Calculated properties

- ScRhPb (space group Pnma, no. 62): MACE-MPA-0 (machine-learned potential) formation energy -0.5 eV per atom
- MnCoBi3 (space group Cmmm): SOGGA11 density of states within about 0.2 eV of the Fermi level 0.658 states/eV per atom, spin polarisation near the Fermi level -12.22 %, largest spin moment on one atom 3.666 μB
- TiTa₂NiSi₄ (space group Pmm2, no. 25), external pressure of 1.5 GPa: HSE06 volume 14 Å³ per atom
- NbIrSi (space group Pnma, no. 62), at the lattice parameters of ZrIrSi: r2SCAN calculated band gap 0.0 eV